DFT results

With DFT-r2SCAN, we obtain for AuCuPd2Zn (Cmcm, #63) (on the lattice of Pd2AgAuZn) a mean nearest-neighbour (NN) spacing of 2.698 angstrom and an average distance from the Cu site to its 12 nearest neighbors of 2.851 angstrom.
Calculations on Cu3MoNi3Ru (Cm, #8) with DFT-HSE06 (remark: doubtful: it includes the strain energy of another functional's geometry) yield an enthalpy of formation of 0.24 eV/atom.
With TASK, we obtain for Bi2GeTe4 (R-3m, #166) (-1.2% uniaxial strain along [11-20]) a harmonic average of the effective mass of holes over crystal directions of 0.177 m_e.
With DFT-r2SCAN, we obtain for ZnGaNO (Pca21) (+3% uniaxial strain along [100]) a harmonic average of the effective mass of holes over crystal directions of 0.467 m_e, a strain energy Es of 7.018 meV atom⁻¹ and an applied uniaxial stress (σ > 0 for tension) of 6.503 GPa.
Calculations on Mo2Se8VZr (Pmm2, #25) with HSE12s yield a computed bandgap of 0.00 eV.
With DFT-r2SCAN, we obtain for Ti8SiC3 (R-3m) (remark: doubtful: two programs disagree under PBEsol) an extinction coefficient at 589 nm of 2.709.
With DFT-HSE06, we obtain for CaGeO7SiZr (P1, #1) (-1.6% biaxial strain in the (001) plane) a V/N of 12.7 A^3/atom.
With HISS, we obtain for N2PbZr (R-3m, #166) (remark: without LO-TO splitting) an ω_max(Γ) of 593 cm^-1.